Computed values

crystal & system & functional & remark & transition-state energy relative to the adsorbed state [eV] & energy of the transition state above the separated reactants [eV] & E$_a$,rev (from adsorbed products) [eV] & energetic span δE, max(E$_j$ − E$_i$) with state j after state i, desorption included [eV] \\
\hline
hydroxylated α-cristobalite SiO$_2$(101) with 4.9 single silanols per nm² & reaction O-H* + CoCl2(tmeda) → O-CoCl(tmeda)* + HCl (first ligand exchange; tmeda = tetramethylethylenediamine), 1.63 nm² slab cell & r2SCAN+rVV10 & this method missed its lab check on barriers; the saddle may be that of another motion & 1.05 & -0.21 & 0.07 & 1.20 \\